## BiCa (P6₃/mmc)
r2SCAN meta-GGA results
principal EFG component V_zz at Bi: 97.47 10²¹ V/m²
bismuth quadrupole asymmetry parameter: 0.00
highest ²⁰⁹Bi NQR frequency: 165.8 MHz